Compound, Symmetry, Theory, Bulk modulus [GPa]
Ti₂Ru₃Sn, P4/mmm, r2SCAN, 223
Ba₂AuP₃, P2₁/c, r²SCAN+rVV10, 57